Formula	System	Theory	Remark	E(+1/0) − EV, with EV of amorphous InGa3Zn2O8 [eV]
Zn-on-Hf substitutional defect near the amorphous HfO2/amorphous InGa3Zn2O8 heterointerface	d = 1.3 Å from interface 2 into a-HfO2, local coordination 6 × O	HISS	one site in one model; a metastable level in HSE06; a broken-symmetry spin state; the same calculation in HSE06 missed its lab check	0.96